DFT results

* bare NiSi(010), in the setting Pnma, whose b is the shortest axis, N atom (bonded to 2 C and Si, and to Si of the surface) of intact adsorbed SiH2(NEt2)2, coverage 0.44 per nm²: r2SCAN+rVV10 (remark: the thin slab distorts; the surface is metastable, as it has a lower form) length of the shortest nitrogen–carbon bond 1.49 angstrom, maximum N–C bond length 1.50 angstrom, bonded N–Si distance 1.91 angstrom, bond length between adsorbate N and surface Si 1.95 angstrom, height h above the top non-H atom of the adsorbate-free slab 2.0 angstrom
* HfO<sub>2</sub>(001) (monoclinic, hydroxylated, bridging OH at 7.6 nm⁻²), N atom (in C7H11HfN; bonded to 2 C and Hf, and to Hf of the surface) of the adsorbed product of the step O-H* + O-Hf(C5H5)(NMe2)2* → (O)2Hf(C5H5)(NMe2)* + HNMe2 (earlier: HfCp(NMe2)3 binds at O-H and loses NMe2 as HNMe2), at a coverage of 0.95/nm²: r2SCAN+rVV10 (remark: the product may have lower forms) length of the shortest nitrogen–carbon bond 1.46 angstrom, maximum N–C bond length 1.48 angstrom, bonded N–Hf distance 2.24 angstrom, bond length between adsorbate N and surface Hf 2.37 angstrom, height h above the top non-H atom of the adsorbate-free slab 1.2 angstrom
* bare AlN(10-10) surface, N atom (in C8H24N4Ta; bonded to 2 C and Ta; one of 2 alike) of reacted Ta(NMe2)5 (split into C8H24N4Ta (on Al and N) and C2H6N (on Al)), at a coverage of 0.59/nm²: r2SCAN+rVV10 (remark: other products may be lower) length of the shortest nitrogen–carbon bond 1.45 angstrom, maximum N–C bond length 1.46 angstrom, bonded N–Ta distance 1.96 angstrom, height h above the top non-H atom of the adsorbate-free slab 3.5 angstrom
* a-InGaZnO<sub>4</sub> with OH coverage of 6.9 nm⁻², N atom (in C4H12N2Zr; bonded to 2 C and Zr, and to Ga of the surface) of the adsorbed product of the step O-H* + O-Zr(NMe2)3* → (O)2Zr(NMe2)2* + HNMe2 (earlier: Zr(NMe2)4 binds at O-H and loses NMe2 as HNMe2), at a coverage of 0.86/nm²: r2SCAN+rVV10 (remark: one small patch, and a learned potential made the glass; the surface is metastable, as it has a lower form; the product may have lower forms) length of the shortest nitrogen–carbon bond 1.47 angstrom, maximum N–C bond length 1.48 angstrom, bonded N–Zr distance 2.78 angstrom, bond length between adsorbate N and surface Ga 1.91 angstrom, height h above the top non-H atom of the adsorbate-free slab 0.1 angstrom